Calculated properties

[DFT-PBEsol] pristine Si(001)(2×1), band of the bend of SiH bonded to three Si (2 modes per cell) at the reacting site after the step SiH3Cl(g) → SiH2Cl* + H* (at the two atoms of one dimer (bare Si and bare Si)), cell covering 2.4 square nanometres (remark: the product may have lower forms): mean harmonic wavenumber weighted by IR intensity = 579 cm^-1